Simulation summary

| compound | symmetry | method | remark | energy of formation [eV/atom] |
|---|---|---|---|---|
| intermetallic HfFeCoGa | F$\bar{4}$3m, No. 216 | hybrid DFT (HSE06) | - | -0.13 |
| potassium iridium telluride KIrTe$_2$ | P$\bar{3}$m1, No. 164 | DFT-PBEsol | - | -0.53 |
| In$_3$Ga$_2$B$_2$P$_7$ | R3m, No. 160 | PET-OMAD-S (machine-learned potential) | - | -0.02 |
| In$_2$Al$_3$Sb$_4$As | R3m, No. 160 | DFT-PBEsol | - | -0.12 |
| ordered Sr$_{0.2}$Ca$_{0.8}$O | C2/m, No. 12 | DFT (r2SCAN) | - | -3.15 |
| barium cadmium copper arsenide BaCdCuAs$_2$ | I$\bar{4}$m2, No. 119 | DFT-PBEsol | - | -0.51 |
| Zn$_2$GeSiSb$_3$P | P1, No. 1 | DFT-PBEsol | - | -0.01 |
| Ti2V2C3 | I4/mmm | LAK | doubtful: it includes the strain energy of another functional's geometry | -0.66 |
| Cs$_2$Mg$_2$Si$_2$O$_7$ | P$\bar{3}$1m, No. 162 | LAK | doubtful: it includes the strain energy of another functional's geometry | -2.60 |
| cesium thallium copper chloride CsTlCu$_2$Cl$_4$ | I222, No. 23 | DFT-PBEsol | - | -0.97 |
| ordered MoSi$_{0.75}$Ge$_{0.25}$ | C2/m, No. 12 | PET-MAD-S 1.6 (machine-learned potential) | - | -0.11 |
| CsRbHgF6 | P3m1 | PET-MAD-S 1.6 (machine-learned potential) | - | -2.00 |
| In$_6$PSb$_5$ | C222, No. 21 | DFT-PBEsol | - | -0.08 |
| PtIr3Ge2Si2 | Amm2 | hybrid DFT (HSE06) | doubtful: it includes the strain energy of another functional's geometry | -0.44 |
| MgZn4Te5 | I-4 | PET-OMat-S (machine-learned potential) | - | -0.55 |
| sodium copper selenide NaCuSe | P$\bar{6}$m2, No. 187 | vdW-DF | - | -0.66 |
| barium thallium indium arsenide Ba$_4$Tl$_3$InAs$_4$ | Cm, No. 8 | DFT (r2SCAN) | - | -0.91 |
| Cd$_4$SSe$_2$Te | P$\bar{4}$m2, No. 115 | r²SCAN+D4 | - | -0.71 |
| Ga$_4$In$_2$N$_2$SbAs$_3$ | P1, No. 1 | PET-OMAD-S (machine-learned potential) | - | -0.16 |
| strontium magnesium silicide SrMg$_2$Si$_2$ | I4/mmm, No. 139 | DFT-PBEsol | - | -0.36 |
| titanium vanadium molybdenum sulfide TiV$_2$MoS$_6$ | R3, No. 146 | hybrid DFT (HSE06) | - | -0.98 |
| scandium aluminum silicide Sc$_2$AlSi$_2$ | Immm, No. 71 | MACE-MPA-0 (machine-learned potential) | - | -0.68 |
| V4C | I41/amd | DFT-PBEsol | - | -0.24 |
| MgTl$_2$SiSe$_4$ | I$\bar{4}$2m, No. 121 | PET-OMat-S (machine-learned potential) | - | -0.67 |
| Sr2PtAuN | P4/mmm | DFT-PBEsol | - | -0.71 |
| ordered In$_{0.25}$Ga$_{0.75}$As | P3m1, No. 156 | DFT-PBEsol | - | -0.25 |
| Nb$_3$RuCN$_2$ | Imm2, No. 44 | r²SCAN+SOC | - | -0.67 |
| lutetium gold gallium sulfide LuAu$_2$GaS$_4$ | I$\bar{4}$, No. 82 | SCAN | doubtful: it includes the strain energy of another functional's geometry | -0.78 |
| Rb2KNaPt2C4 | Cm | DFT (r2SCAN) | - | -0.17 |
| ordered GaAs$_{0.8}$Sb$_{0.2}$ | I$\bar{4}$m2, No. 119 | DFT (r2SCAN) | - | -0.39 |
| ordered Cs$_{0.8}$Li$_{0.2}$I | R$\bar{3}$m, No. 166 | DFT-PBEsol | - | -1.59 |
| Mg2BiAsP2 | P1 | TPSS | - | -0.31 |